Computed values

Crystal; System; Theory; Remark; Result
Sn at the coincidence interface of Mo(110) with TiN(001); one solute atom per 0.84 nm², matched at 12:10 surface cells, rotated by 26.2°, TiN strained by -1.9% and -4.1%; r2SCAN; "not checked against measurements; an idealized interface, with no sites tried inside the TiN; the fracture surfaces are metastable"; surface segregation energy, substitutional solute in bulk Mo to the Mo fracture surface, negative if bound -2.77 eV
chlorine at the Σ13 (431)[-111] symmetric tilt boundary of body-centered cubic Mo; one solute per 1.01 nm² of boundary area; r2SCAN; not checked against measurements; FS segregation energy with the solute staying at the site exposed by cleavage, substitutional site in bulk Mo as zero (negative = bound) -6.21 eV